{"formula": "WGe₂", "sg": "I4/mmm", "xc": "mBEEF", "ΔE_f [eV atom⁻¹]": 0.03}
{"formula": "TiNb3B4", "sg": "Pmm2", "xc": "DFT-PBEsol", "average DOS within approximately ±0.2 eV of the Fermi level [states/eV per atom]": 0.274, "Voigt–Reuss–Hill shear modulus [GPa]": 206.0, "VRH-averaged elastic modulus E [GPa]": 490.3, "Hill-averaged Poisson ratio": 0.190, "polycrystalline longitudinal sound velocity [km/s]": 8.785, "v_t (polycrystal) [km/s]": 5.435}